Calculated properties

r²SCAN+rVV10 predicts that the ligand transfer F* + CCl4 → Cl* + CFCl3, which hands Cl to a top Zr atom (originally bonded to 6 F) on β-phase ZrF<sub>4</sub>(-111) (1.80 nm² slab cell) has a length of the new Cl-Zr bond in the product of 2.33 Å.